DFT results

Rb2Mo3O10 (C2/c) / DFT-r2SCAN / V/N 17.6 A^3/atom
cubic RbRe2O6 (Fd-3m) / DFT-r2SCAN / V/N 14.8 A^3/atom
trigonal SrCa2H6 (P-3m1) / HSE06+D3 / V/N 13.7 A^3/atom
NiSc4N3 (Cmcm) / DFT-r2SCAN / V/N 12.6 A^3/atom